Computed values

crystal, case, functional, remark, energy of the transition state relative to the gas-phase reactant [eV]
"bond-breaking step SiH4* → SiH3* + H* on fluorine-precovered molybdenum (110), 7.1 F nm⁻²", 1.12 nm² of surface per periodic cell, r²SCAN+rVV10//rev-vdW-DF2, "the same calculation in rev-vdW-DF2 missed its lab check on clean surfaces' barriers; the layer rearranges into a higher form than its reference, and a lower one may exist", -2.49